{"compound": "Zr₂TiNiSi₄", "space_group": "Pm", "method": "MACE-MPA-0 (machine-learned potential)", "minimum optical phonon frequency ω_min at the Γ point (imaginary modes negative) [cm^-1]": 91.92}
{"compound": "InGaAsP", "space_group": "Pmm2", "method": "PBE", "minimum optical phonon frequency ω_min at the Γ point (imaginary modes negative) [cm^-1]": 67.78}